First-principles data

According to r2SCAN+rVV10, Ga4GeSiTe2 (space group I-42m) has a net moment of 0.00 μB/atom.
According to Meep, on r2SCAN, BaIr2LaSi6 (space group P4mm) (gap: HSE06) has a mask's difference in best focus between two pitches of 7.3 nm and a contrast of the mask's dense lines of 94.1 %.
At the r2SCAN level, Gd2Hf2O7 (space group Fd-3m) shows an energy of formation of -3.80 eV/atom.
At the r2SCAN+rVV10 level, AsGa4Sb3 (space group I-42m) shows a net moment of 0.00 μB/atom.